Computed values

compound	system	method	remark	energy relative to the polar Pca21 film [meV per formula unit]
antipolar Pbca-ZrO<sub>2</sub> with 3.12% of the host cations replaced by strontium and 1.56% of the oxygen sites left vacant to compensate	in-plane lattice fixed to the polar phase's (001) plane at -1% biaxial strain, most stable orientation of this phase, one Zr<sub>31</sub>SrO<sub>63</sub> special quasirandom structure	HSE06 on r2SCAN+rVV10 geometries	not checked against measurements	-13.2